1. gaseous GaMe3(thf), name: trimethyl(tetrahydrofuran)gallium: ωB97M-V//ωB97X-D3(BJ) (remark: the ion is at best metastable) r.m.s. radius of the captured electron's orbital in the anion after dissociation 2.4 angstrom
2. reaction N2H4* → 2 NH2* on Ru(10-15) precovered with 2.4 Me-amd per nm², 1.69 nm² cell, Me-amd: N,N'-dimethylacetamidinate: rev-vdW-DF2 (remark: this method missed its lab check on clean surfaces' barriers; any barrier to entering the layer is left out) E$_{TS}$ − E(gas-phase reactant) -1.10 eV
3. Si(111) with one H on each top Si atom, etch step (*Si)3Si(OH) + OH(g) → Si-O-Si, with the radical bridging the two atoms whose bond has parted (OH• breaking the Si-Si back bond), surface unit cell of 1.15 nm²: r2SCAN+rVV10 (remark: not checked against measurements; its electronic state is in doubt) reaction energy ΔE$_r$ from the isolated reactants to the product -2.00 eV
4. aqueous cleavage of the Si-N bond of SiF$_3$-NHSiH$_3$ (a cluster model of silicon nitride) by acetic acid, 3 added explicit waters, c(etchant) = 1 mol/L, along the associative path: ωB97M-V/SMD//B3LYP-D4 (remark: this method missed its lab check; another of the molecules may react from a side branch more easily; ωB97M-V's Si-N barriers are far below those from measured etch rates) decimal logarithm of the second-order Eyring rate coefficient per bond in dm³ mol⁻¹ s⁻¹ at 25 °C and infinite dilution 8.9